DFT results

compound  symmetry  case  functional  remark  result
MgF2  P42/mnm  rutile-type structure, in tension along [100], other stresses relaxed  r2SCAN  -  ΔV/V_0 at 15% tensile strain 4.0 %; ΔV/V_0 at 17.5% tensile strain 4.9 %; ΔV/V_0 at 20% tensile strain 5.9 %; ΔV/V_0 at 22.5% tensile strain 6.9 %; ΔV/V_0 at 25% tensile strain 8.0 %; ΔV/V_0 at 27.5% tensile strain 9.2 %
aqueous Si-O scission with HF2⁻ as the etching species (Si(OSiH3)F2-OSiH3 cluster for SiO2)  -  no additional explicit waters, 1 M etchant, associative pathway  B3LYP-D4/C-PCM  this method missed its lab check; with so few waters the barrier may be far off  free energy rise between the two structures that determine the ωB97M-V barrier (25 °C) 73.7 kJ mol⁻¹
a-Ga-Zn-O (cation ratio Ga:Zn = 1:1)  -  Zn atom (bonded to 4 O; 3.20 Å from the defect) at interstitial H (charge -1; as H on metal; nearest metals Zn at 1.6 Å, Zn at 1.8 Å, Ga at 2.9 Å, Zn at 3.2 Å and Zn at 3.3 Å)  r2SCAN  such values missed their lab check; a learned potential made the glass; usually not the lowest form at this charge  ⁶⁷Zn NQCC (C_Q) 17.9 MHz; EFG asymmetry parameter η 0.53
the reaction HCOOH* → HCO* + OH* on Ru(0001) precovered with 2.5 acac per nm²  -  1.59 nm² cell, acac: acetylacetonate  optB88-vdW//rev-vdW-DF2  the same calculation in rev-vdW-DF2 missed its lab check on clean surfaces' barriers  forward barrier E_a,fwd, referenced to the adsorbed reactant 0.08 eV
aqueous cleavage of the Si-Si bond of Si(NH2)3-SiH3 (a cluster model of silicon-rich nitride) by water  -  associative mechanism, in pure water, 3 extra water molecules treated explicitly  ωB97M-V/C-PCM//B3LYP-D4  this method missed its lab check; the change with temperature is unreliable  log₁₀(k_TST/s⁻¹) per bond (pure H₂O, 80 °C) -0.3; log₁₀(k_TST/s⁻¹) per bond (pure H₂O, 160 °C) 0.6
α-cristobalite SiO2(101) surface with 4.9 single silanol groups per nm²  -  O atom (bonded to C and Al; accepting an H bond from O; one of 2 alike) of intact adsorbed Al(OEt)3, surface coverage 0.61 nm⁻²  PBEsol ΔSCF on r2SCAN+rVV10 geometries  not checked against measurements  core-level O 1s binding-energy shift (relative to O bonded to C and Al in gaseous Al(OEt)3) -0.44 eV
amorphous 3:2:1 indium-gallium-zinc oxide  -  O atom (bonded to 2 In and 2 Ga; 3.98 Å from the defect) at interstitial H (charge -1; as H on metal; nearest metals Ga at 1.7 Å, In at 2.1 Å, In at 2.1 Å, In at 2.9 Å and Ga at 3.2 Å)  LAK on r2SCAN geometries  such values missed their lab check; a learned potential made the glass; usually not the lowest form at this charge  ¹⁷O QCC (C_Q) -3.18 MHz
amorphous Ga2O3  -  Ga atom (bonded to 4 O at 1.87 to 1.93 Å), defect-free quenched configuration #6  r2SCAN with semicore states  such values missed their lab check; a learned potential made the glass  quadrupole interaction constant C_Q of the ⁷¹Ga nucleus -23.7 MHz
Ti(NMe2)4 adsorbed on fluorinated rutile SnO2(110), with 4.7 terminal F and 4.7 bridging F per nm²  -  coverage 0.78 per nm², reacted: its Ti on 2 F, rearranged, and in the adsorbate 1 Ti-N bond opened and 1 N-N bond formed  RPBE-D3//r2SCAN+rVV10  not checked against measurements; electrons probably enter the slab's conduction band, so it's sensitive to the cell and method; depends on the slab's thickness; other products may be lower  energy change on reactive adsorption of the gas-phase molecule (negative if exothermic) -2.99 eV
H2O adsorbate on Mo(110) precovered with ethylcyclopentadienyl at an areal density of 2.3 nm⁻²  -  1.75 nm² of surface per periodic cell  optB88-vdW//rev-vdW-DF2  the same calculation in rev-vdW-DF2 missed its lab check on clean surfaces  E_ads (negative if bound) -0.33 eV
rearranged form of amorphous InGaZnO4 with OH, then modified (OH replaced by Br: 0.9 per nm²)  -  recoil ejection of Br from the surface, kick along the outward normal to the Br atom, which has 1 Br-In bond to the surface and is outermost, 1.16 nm² cell at 0 K  HSE06 on r2SCAN geometries  not checked against measurements; a learned potential made the glass  single-point removal energy of neutral Br with no geometry optimization 3.80 eV
zinc-blende InP  F-43m  point defect Ni_In, total magnetization (μB): 3 for q = 0, 2 for q = -1  DD-r2SCAN  such values missed their lab check  lattice relaxation energy in charge state 0, starting from the relaxed structure of charge state -1 0.17 eV; S_HR in charge state 0, from the geometry of charge state -1 9.3; 1D effective phonon energy ħΩ, charge 0, 0/-1 CCD 16 meV; lattice relaxation energy in charge state -1, starting from the relaxed structure of charge state 0 0.18 eV; S_HR in charge state -1, from the geometry of charge state 0 9.6; 1D effective phonon energy ħΩ, charge -1, 0/-1 CCD 17 meV